First-principles data

- Cu2HgI4 [I-4]: r2SCAN with spin-orbit coupling linear spin-splitting coefficient at the valence band maximum (r2SCAN) 0.08 eV Å, valence-band-edge valley splitting calculated with r²SCAN 0.000 meV
- CuZnTeI [P3m1]: r2SCAN with spin-orbit coupling linear spin-splitting coefficient at the valence band maximum (r2SCAN) 0.00 eV Å, valence-band-edge valley splitting calculated with r²SCAN 0.000 meV